{"compound": "a free-standing (101) film of 6 cation layers cut from anatase (I41/amd) TiO2", "system": "2×1 cell, bare, doped with 2 Lu for Ti and 1 O vacancy per 39 Å² cell, dopants in the outermost cation layer", "method": "r2SCAN on r2SCAN+rVV10 geometries", "remark": "the same calculation in r2SCAN+rVV10 missed its lab check", "E_seg of Lu from mid-film, negative = favorable [eV per Lu]": -0.124}